We ran r²SCAN+rVV10 on CaB2N2H10 (#5) and found that its F_vib(50 K) is 218 meV/atom, its F_vib(100 K) is 217 meV/atom, its F_vib(200 K) is 212 meV/atom, its F_vib(298 K) is 204 meV/atom, its F_vib(600 K) is 159 meV/atom and its F_vib(1000 K) is 65 meV/atom.
When Gd3SbO3 (#12) is calculated with r2SCAN meta-GGA, the F_vib(50 K) is 41 meV/atom, the F_vib(100 K) is 38 meV/atom, the F_vib(200 K) is 20 meV/atom, the F_vib(298 K) is -6 meV/atom, the F_vib(600 K) is -129 meV/atom and the F_vib(1000 K) is -350 meV/atom.
When Ca3B2N4 (Pnnm) is calculated with r2SCAN meta-GGA, the F_vib(50 K) is 86 meV/atom, the F_vib(100 K) is 85 meV/atom, the F_vib(200 K) is 76 meV/atom, the F_vib(298 K) is 59 meV/atom, the F_vib(600 K) is -25 meV/atom and the F_vib(1000 K) is -188 meV/atom.
When cubic CsMnF3 (Pm-3m) is calculated with r²SCAN+U, the F_vib(50 K) is 35 meV/atom, the F_vib(100 K) is 32 meV/atom, the F_vib(200 K) is 15 meV/atom, the F_vib(298 K) is -12 meV/atom, the F_vib(600 K) is -138 meV/atom and the F_vib(1000 K) is -364 meV/atom.
When TaW7 (#123) is calculated with r2SCAN meta-GGA, the F_vib(50 K) is 30 meV/atom, the F_vib(100 K) is 27 meV/atom, the F_vib(200 K) is 10 meV/atom, the F_vib(298 K) is -18 meV/atom, the F_vib(600 K) is -148 meV/atom and the F_vib(1000 K) is -380 meV/atom.
We ran r²SCAN+U+rVV10 on RbVCl3 (#194) and found that its F_vib(50 K) is 28 meV/atom, its F_vib(100 K) is 23 meV/atom, its F_vib(200 K) is 0.0 meV/atom, its F_vib(298 K) is -34 meV/atom, its F_vib(600 K) is -180 meV/atom and its F_vib(1000 K) is -433 meV/atom.
We ran r²SCAN+U+rVV10 on CdCl2-type NiI2 and found that its F_vib(50 K) is 19 meV/atom, its F_vib(100 K) is 12 meV/atom, its F_vib(200 K) is -16 meV/atom, its F_vib(298 K) is -55 meV/atom, its F_vib(600 K) is -221 meV/atom and its F_vib(1000 K) is -501 meV/atom.
We ran r2SCAN meta-GGA on Mg6TiO8 (#225) and found that its F_vib(50 K) is 74 meV/atom, its F_vib(100 K) is 73 meV/atom, its F_vib(200 K) is 69 meV/atom, its F_vib(298 K) is 57 meV/atom, its F_vib(600 K) is -12 meV/atom and its F_vib(1000 K) is -159 meV/atom.